Simulation summary

ScZrFeSi2 in C2/m by DFT-r2SCAN => maximum ρλ over the transport axes 40.1 ×10⁻¹⁶ Ω m²
CaMg2Ga in Cmcm by DFT-r2SCAN => maximum ρλ over the transport axes 18.4 ×10⁻¹⁶ Ω m²
monoclinic Ba2Au6SnSb in C2/m by DFT-r2SCAN => maximum ρλ over the transport axes 35.2 ×10⁻¹⁶ Ω m²
tetragonal CoZn in P4/mmm by DFT-r2SCAN => maximum ρλ over the transport axes 21.8 ×10⁻¹⁶ Ω m²